Calculated properties

* NdRhIn2 (Cmcm): r²SCAN mean linear thermal expansion coefficient at room temperature within the full quasi-harmonic approximation (r2SCAN) 14.1 10⁻⁶/K, absolute ratio of negative- to positive-Grüneisen mode contributions to thermal expansion at room temperature, calculated with r²SCAN 0.00 %, minimum principal CTE α_min at room temperature (r2SCAN) 6.7 10⁻⁶/K, maximum directional CTE α_max (r2SCAN, 300 K) 16.6 10⁻⁶/K
* MgPt (P213): r²SCAN −ΔE_rxn for N2 uptake 0.15 eV per molecule, first-step N2 uptake by mass 2.8 %
* Mg3NiO4 (I4/mmm): r²SCAN+U largest local moment 1.66 Bohr magnetons, μ_0M_s 0.00 T, lowest energy among non-FM spin configurations, referenced to FM -93 meV per magnetic atom
* Cs2LiVO4 (Cmc21): r²SCAN+rVV10 magnetic moment 0.00 μB/atom